DFT results

When In2Ga2P3Bi [R3m] is calculated with AM05 (remark: doubtful: it includes the strain energy of another functional's geometry), the formation enthalpy is -0.13 eV atom⁻¹.
When SnZr2Se3S3 [P1] is calculated with HISS, the calculated E_gap is 1.06 eV.
When cubic CuPd₂Sn [Fm3̄m] is calculated with RPA@r2SCAN, the formation enthalpy is -0.49 eV atom⁻¹.
We ran PBEsol+DMFT on orthorhombic Pt₂TaV [Fmmm] and found that its maximum dynamically screened moment of a d shell in the paramagnetic state is 0.472 μ_B, its max. instantaneous d moment is 1.940 μ_B and its quasiparticle mass renormalisation is 1.294.
When orthorhombic titanium orthosilicate (TiSiO₄) [Pnc2] is calculated with r²SCAN, the me* is 2.38 mₑ.
We ran HSE on NaNiCl3 [R-3] and found that its lowest zone-center optical phonon frequency (negative if imaginary) is 102.9 cm-1.
When ordered chalcopyrite zinc tin phosphide ((001) plane strained biaxially by +1%) is calculated with HSE, the calculated lowest direct band-gap energy E_dir is 1.661 eV. In experiments on ZnSnP2 (chalcopyrite, I-42d), the band gap is 1.45 eV (300 K, direct, undoped).
When Mo2IrRh [P4/mmm] (+1.6% biaxial strain in the (001) plane) is calculated with r²SCAN, the ε⊥ (normal to the (001) plane) is -1.200 %.